We ran PET-OMat-S (machine-learned potential) on ordered Mg₀.₅Zn₀.₅Se [Cm, no. 8] and found that its arithmetic mean of the Voigt and Reuss shear moduli is 20.69 GPa, its Young's modulus E in the Hill approximation is 54.50 GPa, its highest Gamma-point phonon wavenumber of the calculated cell is 291.4 cm^-1, its ν_VRH is 0.317, its polycrystalline P-wave velocity is 4.359 km s⁻¹ and its transverse sound velocity v_t of the polycrystalline aggregate is 2.255 km s⁻¹.
When AgHg₂AlSe₂S₂ [Cm, no. 8] is calculated with PET-MAD-S 1.6 (machine-learned potential), the arithmetic mean of the Voigt and Reuss shear moduli is 11.72 GPa, the Young's modulus E in the Hill approximation is 32.10 GPa, the ν_VRH is 0.370, the polycrystalline P-wave velocity is 3.026 km s⁻¹, the transverse sound velocity v_t of the polycrystalline aggregate is 1.376 km s⁻¹ and the Debye temperature from elastic wave velocities is 157.1 K.
When Ir2GeSb [Pmc21] is calculated with PET-OMAD-S (machine-learned potential), the arithmetic mean of the Voigt and Reuss shear moduli is 68.47 GPa, the Young's modulus E in the Hill approximation is 180.4 GPa, the ν_VRH is 0.317, the polycrystalline P-wave velocity is 4.271 km s⁻¹, the transverse sound velocity v_t of the polycrystalline aggregate is 2.209 km s⁻¹ and the Debye temperature from elastic wave velocities is 285.6 K.
We ran DFT (PBEsol) on CsRbPtH₂ [R3m, no. 160] and found that its arithmetic mean of the Voigt and Reuss shear moduli is 4.81 GPa, its Young's modulus E in the Hill approximation is 12.95 GPa, its elastic stiffness coefficient c11 is 21.91 GPa, its elastic stiffness coefficient c12 is 12.92 GPa and its elastic stiffness coefficient c13 is 8.43 GPa.
We ran DFT (PBEsol) on PbSnSSe [P2₁/m, no. 11] and found that its arithmetic mean of the Voigt and Reuss shear moduli is 31.07 GPa, its Young's modulus E in the Hill approximation is 78.68 GPa, its ν_VRH is 0.266, its polycrystalline P-wave velocity is 3.734 km s⁻¹, its transverse sound velocity v_t of the polycrystalline aggregate is 2.107 km s⁻¹ and its Debye temperature from elastic wave velocities is 235.8 K.
We ran DFT-LDA on NaICl2 [C2/c] and found that its arithmetic mean of the Voigt and Reuss shear moduli is 6.78 GPa, its Young's modulus E in the Hill approximation is 18.64 GPa, its highest Gamma-point phonon wavenumber of the calculated cell is 274.7 cm^-1, its ν_VRH is 0.375, its polycrystalline P-wave velocity is 3.118 km s⁻¹ and its transverse sound velocity v_t of the polycrystalline aggregate is 1.393 km s⁻¹.
When TiAu₂Sn [P4/mmm, no. 123] is calculated with PET-OMAD-S (machine-learned potential), the arithmetic mean of the Voigt and Reuss shear moduli is 35.30 GPa, the Young's modulus E in the Hill approximation is 96.91 GPa, the elastic stiffness coefficient c11 is 160.6 GPa, the elastic stiffness coefficient c12 is 99.34 GPa, the elastic stiffness coefficient c13 is 115.3 GPa and the elastic stiffness coefficient c33 is 162.9 GPa.
We ran PET-OMAD-S (machine-learned potential) on K2PtCl6-type potassium hexahydridosilicate and found that its arithmetic mean of the Voigt and Reuss shear moduli is 11.35 GPa, its Young's modulus E in the Hill approximation is 28.40 GPa, its elastic stiffness coefficient c11 is 32.86 GPa, its elastic stiffness coefficient c12 is 12.04 GPa, its elastic stiffness coefficient c44 is 12.03 GPa and its ν_VRH is 0.251.